First-principles data

The (100) surface of TiPtSi2 [Pmn21] (8.1 Å film) was studied in DFT (PBEsol), where its mean nearest-neighbour distance equals 2.493 Å, its slab thickness between the outermost nuclei equals 6.238 Å and its minimum interatomic distance equals 2.449 Å.